Calculated properties

- zirconium selenide ZrSe2 in #166: r2SCAN+D3(BJ) density ρ 5.332 g/cc, average nearest-neighbor distance 2.689 Å, cell parameter a 3.787 Å, c-axis lattice parameter 37.50 Å, average distance from the Se site to its 3 nearest neighbors 2.689 Å; vs measured: ZrSe2 (P-3m1): density = 5.47 g/cm³
- molybdenum gallium carbide Mo2GaC in #187: r²SCAN density ρ 8.721 g/cc, average nearest-neighbor distance 2.314 Å, cell parameter a 2.912 Å, c-axis lattice parameter 7.096 Å, shortest distance between molybdenum and a neighbouring atom 2.168 Å; vs measured: Mo2GaC (P63/mmc): density = 8.79 g/cm³ (theoretical density from lattice parameters)
- TaTiW3 in I4mm: r²SCAN density ρ 15.95 g/cc, average nearest-neighbor distance 2.733 Å, cell parameter a 3.192 Å, c-axis lattice parameter 15.95 Å, average distance from the Ti site to its 8 nearest neighbors 2.772 Å
- intermetallic Sr2Pd in #225: r²SCAN density ρ 4.501 g/cc, average nearest-neighbor distance 3.232 Å, cell parameter a 7.463 Å, average distance from the Pd site to its 8 nearest neighbors 3.232 Å
- beryllium mercury magnesium telluride BeHgMg2Te4 in #160: r²SCAN density ρ 5.094 g/cc, average nearest-neighbor distance 2.675 Å, cell parameter a 4.430 Å, c-axis lattice parameter 44.22 Å, first-shell ⟨d⟩ at the Te site 2.728 Å
- LiGaGeSeS3 in P1: r²SCAN density ρ 3.374 g/cc, average nearest-neighbor distance 2.284 Å, cell parameter a 5.702 Å, cell parameter along the b axis 5.810 Å, c-axis lattice parameter 6.249 Å, average distance from the Li site to its 4 nearest neighbors 2.486 Å
- intermetallic HfAgCu in #107: r²SCAN density ρ 11.64 g/cc, average nearest-neighbor distance 2.745 Å, cell parameter a 3.371 Å, c-axis lattice parameter 8.784 Å, average distance from the Hf site to its 10 nearest neighbors 2.839 Å
- Sc6GaN7 in Immm: HSE06 density ρ 4.696 g/cc, average nearest-neighbor distance 2.211 Å, cell parameter a 3.148 Å, cell parameter along the b axis 4.477 Å, c-axis lattice parameter 21.95 Å, average distance from the Ga site to its 6 nearest neighbors 2.195 Å